Calculated properties

We ran PBE on Li2H2OS in Pm (remark: doubtful: it includes the strain energy of another functional's geometry) and found that its formation energy is -1.1 eV/atom. When a 2D form of BiTaSe4 (-0.5% uniaxial strain in its plane, at right angles to a shortest lattice vector) is calculated with MS2, the density of states within about 0.2 eV of the Fermi level is 0.294 states/eV per atom. When PbSnSe2 in P4/mmm is calculated with LDA, the volume is 26 Å³/atom. In experiments on unstrained Sn3N4 (γ, spinel, Fd-3m), the band gap is 1.55 eV. We ran HSEsol on β-tin nitride (-3% biaxial strain in the (0001) plane, other dimensions held) and found that its calculated band gap is 1.7 eV. We ran PET-OMAD-S+D3(BJ) (machine-learned potential) on ordered InSe0.5S0.5 in P-3m1 (-1.5% biaxial strain in the (0001) plane) (remark: without LO-TO splitting) and found that its highest zone-center phonon is 298 cm-1. We ran PBEsol on CdHg2Zn3O6 in Cm (-1.5% biaxial strain in the (100) plane) and found that its volume is 14 Å³/atom. When WSiC2 in P3m1 (-0.5% uniaxial strain along [11-20]) is calculated with LDA, the volume is 11 Å³/atom. We ran PBEsol on ordered Hf0.5Zr0.5C in P4/mmm (-3.6% uniaxial strain along [001], other dimensions held) and found that its lowest optical phonon at the zone centre (negative if imaginary) is 201.6 cm⁻¹.